Simulation summary

formula, system, theory, remark, result
"O-covered Mo(110) (0.50 ML, threefold sites, 2×1)", "C atom (in C8H8O2Ru; bonded to H, 2 C and Ru; one of 2 alike) of reacted tricarbonyl(1,3-cyclohexadiene)ruthenium (split into C8H8O2Ru (on Mo and O) and CO (on Mo)), surface coverage 0.89 nm⁻²", r2SCAN ΔSCF on r2SCAN+rVV10 geometries, not checked against measurements; other products may be lower, "core-level C 1s binding-energy shift (relative to C bonded to H, 2 C and Ru in gaseous Ru(chd)(CO)3, 1.41, 1.43 and 2.19 Å from its heavy neighbours, after adding the adsorbate-free surface's work function) -2.12 eV; initial-state part of the C 1s shift (relative to C bonded to H, 2 C and Ru in gaseous Ru(chd)(CO)3, 1.41, 1.43 and 2.19 Å from its heavy neighbours, after adding the adsorbate-free surface's work function) 0.18 eV; final-state (screening) part of the C 1s shift (relative to C bonded to H, 2 C and Ru in gaseous Ru(chd)(CO)3, 1.41, 1.43 and 2.19 Å from its heavy neighbours, after adding the adsorbate-free surface's work function) -2.30 eV"
uncovered (0001) face of cobalt, "C atom (in CH3; bonded to 3 H, and to 3 Co of the surface; one of 2 alike) of reacted Pt(MeCp)Me3 (split into C7H10Pt (on Co) and 2 × CH3 (on Co)), surface coverage 1.19 nm⁻²", r2SCAN ΔSCF on r2SCAN+rVV10 geometries, not checked against measurements; other products may be lower, "C 1s binding energy plus the adsorbate-free surface's work function, minus the 1s binding energy of C bonded to 3 H and Pt in gas-phase Pt(MeCp)Me3 -0.67 eV; initial-state part of the C 1s shift (relative to C bonded to 3 H and Pt in gaseous Pt(MeCp)Me3, after adding the adsorbate-free surface's work function) 1.86 eV; final-state (screening) part of the C 1s shift (relative to C bonded to 3 H and Pt in gaseous Pt(MeCp)Me3, after adding the adsorbate-free surface's work function) -2.53 eV"
"amorphous Si3N4 with NH2 and NH surface densities of 4.3 and 4.3 nm⁻², respectively", "C atom (in C6MoO6; bonded to O and Mo, and to N of the surface) of reacted Mo(CO)6 (turned into C6H2MoNO6 (with NH2 from the slab, on Si)), surface coverage 0.86 nm⁻²", PBEsol ΔSCF on r2SCAN+rVV10 geometries, "not checked against measurements; one small patch, and a learned potential made the glass; the surface is metastable, as it has a lower form; other products may be lower; less sure, as electrons probably drifted into a level that the hole pulls down", core-level C 1s binding-energy shift (relative to C bonded to O and Mo in gaseous hexacarbonylmolybdenum) -2.39 eV
bare TiN(100), "C atom (bonded to 2 O, and to N of the surface) of intact adsorbed CO2, coverage 0.86 per nm²", r2SCAN ΔSCF on r2SCAN+rVV10 geometries, not checked against measurements, "ΔBE(C 1s) vs. C bonded to 2 O in gas-phase CO2, after adding the work function Φ of the adsorbate-free surface -6.80 eV; carbon 1s chemical shift (initial-state part, relative to carbon bonded to 2 O in CO2 vapour, after adding the work function of the surface without adsorbates) -1.65 eV; screening contribution to the C 1s binding energy shift with respect to C bound to 2 O in gaseous CO2, with the work function of the adsorbate-free surface added -5.15 eV"
"Ir(111)-(2×2)-O (θ = 1/4, fcc sites)", "C atom (bonded to 3 H and C) of intact adsorbed Pt(MeCp)Me3, surface coverage 0.98 nm⁻²", PBEsol ΔSCF on r2SCAN+rVV10 geometries, not checked against measurements, "core-level C 1s binding-energy shift (relative to C bonded to 3 H and C in gaseous Pt(MeCp)Me3, after adding the adsorbate-free surface's work function) -0.02 eV"
bare Ru(0001), "C atom (in C9H9O3Ru; bonded to 2 H, C and Ru) of the adsorbed product of the step Ru(dmbd)(CO)3 → C9H9O3Ru* + H* (Ru(dmbd)(CO)3 dissociates at a C-H bond of one of the diene's methyls; dmbd = 2,3-dimethylbutadiene), coverage 0.99 per nm²", RPBE ΔSCF on r2SCAN+rVV10 geometries, not checked against measurements; the product may have lower forms, "core-level C 1s binding-energy shift (relative to C bonded to 2 H, C and Ru in gaseous Ru(dmbd)(CO)3, after adding the adsorbate-free surface's work function) -0.64 eV"
(101) face of alpha-cristobalite SiO2 carrying 4.9 hydroxyls per square nanometre as single silanols, "C atom (in a molecule with no bond to the surface; bonded to 2 H and 2 C; C-C 1.53 Å) of intact adsorbed BuPO3H2, surface coverage 0.61 nm⁻²", PBEsol ΔSCF on r2SCAN+rVV10 geometries, not checked against measurements, "core-level C 1s binding-energy shift (relative to C bonded to 2 H and 2 C in gaseous BuPO3H2, 1.52 and 1.53 Å from its heavy neighbours) -0.14 eV"
SiO2/4H-SiC(11-20), C atom (bonded to 1 C at 1.47 Å and 3 Si at 1.79 to 1.82 Å; bonded to the added C; 7.3 Å into the 4H-SiC from the interface) at interstitial C (charge -2; 6.5 Å into the 4H-SiC from the interface) in a stack, PBEsol ΔSCF on HSE06 geometries, atoms' shifts narrowly missed their lab check; one small model of the interface, "C 1s binding energy shift with respect to the average in the interior of defect-free 4H-SiC -1.55 eV; C 1s initial-state shift with respect to the average binding energy in the interior of the 4H-SiC without the defect -1.55 eV; screening contribution to the C 1s binding-energy shift, referenced to the average peak position inside the 4H-SiC without the defect 0.00 eV"